Relaxed structures from a DFT study of adsorbed atomic Si on the (100) surface of Cu (Fm-3m); unreconstructed, with the step along [011], on the vicinal (9 -1 1) surface with terraces 11.4 Å wide, one Si per 7.6 Å of step

They can include metastable forms, forms that only their symmetry keeps from distorting, and reference structures, such as a clean host or a free molecule. Many lattices were held, and may come from another functional.

A slab (81 Cu and 1 Si atoms), relaxed in PBEsol with the first 39 atoms held:
82
Lattice="7.5721 0 0 3.786 11.4974 0 0 0 24.2" pbc="T T F"
Cu 1.262 2.078 5.507
Cu 3.786 2.078 5.507
Cu 6.31 2.078 5.507
Cu 3.786 4.571 5.898
Cu 6.31 4.571 5.898
Cu 8.834 4.571 5.898
Cu 3.786 7.065 6.29
Cu 6.31 7.065 6.29
Cu 8.834 7.065 6.29
Cu 3.786 9.558 6.682
Cu 6.31 9.558 6.682
Cu 8.834 9.558 6.682
Cu 2.524 0.554 7.074
Cu 5.048 0.554 7.074
Cu 7.572 0.554 7.074
Cu 2.524 3.048 7.466
Cu 5.048 3.048 7.466
Cu 7.572 3.048 7.466
Cu 2.524 5.541 7.857
Cu 5.048 5.541 7.857
Cu 7.572 5.541 7.857
Cu 5.048 8.034 8.249
Cu 7.572 8.034 8.249
Cu 10.096 8.034 8.249
Cu 5.048 10.528 8.641
Cu 7.572 10.528 8.641
Cu 10.096 10.528 8.641
Cu 1.262 1.524 9.033
Cu 3.786 1.524 9.033
Cu 6.31 1.524 9.033
Cu 3.786 4.017 9.425
Cu 6.31 4.017 9.425
Cu 8.834 4.017 9.425
Cu 3.786 6.511 9.816
Cu 6.31 6.511 9.816
Cu 8.834 6.511 9.816
Cu 3.786 9.004 10.208
Cu 6.31 9.004 10.208
Cu 8.834 9.004 10.208
Cu 3.786 11.494 10.607
Cu 6.313 11.495 10.605
Cu 8.831 11.495 10.605
Cu 2.518 2.485 10.996
Cu 5.054 2.485 10.996
Cu 7.572 2.478 11.003
Cu 2.526 4.981 11.389
Cu 5.046 4.981 11.389
Cu 7.572 4.973 11.374
Cu 2.524 7.478 11.777
Cu 5.049 7.478 11.777
Cu 7.572 7.48 11.784
Cu 5.048 9.976 12.186
Cu 7.572 9.971 12.185
Cu 10.096 9.976 12.186
Cu 1.26 0.942 12.592
Cu 6.312 0.942 12.592
Cu 3.786 0.959 12.571
Cu 1.261 3.449 12.955
Cu 3.786 3.448 12.954
Cu 6.311 3.449 12.955
Cu 6.31 5.945 13.334
Cu 8.834 5.945 13.334
Cu 3.786 5.949 13.356
Cu 3.786 8.436 13.727
Cu 6.3 8.443 13.736
Cu 8.844 8.443 13.736
Cu 3.786 10.974 14.198
Cu 6.321 10.977 14.176
Cu 8.823 10.977 14.176
Cu 2.526 1.943 14.49
Cu 5.046 1.943 14.49
Cu 7.572 1.962 14.498
Cu 2.519 4.404 14.856
Cu 5.053 4.404 14.856
Cu 7.572 4.446 14.857
Cu 7.572 6.913 15.244
Cu 2.481 6.845 15.307
Cu 5.091 6.845 15.307
Cu 5.086 9.427 15.633
Cu 7.572 9.378 15.599
Cu 10.058 9.427 15.633
Si 3.786 7.972 16.827
